DFT results

Ag–Re pair (neutral atoms, isolated), spin treatment: unrestricted, state: lowest found / scalar-relativistic r2SCAN / Nα − Nβ at R = 0.9 Å: 2 / Nα − Nβ at R = 1 Å: 2 / Nα − Nβ at R = 1.1 Å: 2 / Nα − Nβ at R = 1.2 Å: 2 / Nα − Nβ at R = 1.3 Å: 2 / Nα − Nβ at R = 1.4 Å: 4
an isolated pair of neutral Ni and Ba atoms, lowest electronic state found, spin-unrestricted / scalar-relativistic Hartree-Fock (remark: unlike r2SCAN's) / Nα − Nβ at R = 0.4 Å: 2 / Nα − Nβ at R = 0.6 Å: 2 / Nα − Nβ at R = 2 Å: 2
Al–Nb pair (neutral atoms, isolated), spin treatment: unrestricted, state: lowest found / scalar-relativistic Hartree-Fock (remark: unlike r2SCAN's) / Nα − Nβ at R = 0.2 Å: 2 / Nα − Nβ at R = 1 Å: 4 / Nα − Nβ at R = 1.8 Å: 6
an isolated pair of neutral As and Sb atoms, lowest electronic state found, spin-unrestricted / scalar-relativistic r2SCAN (remark: spin-contaminated, so the true ground state's may differ) / Nα − Nβ at R = 0.5 Å: 0.00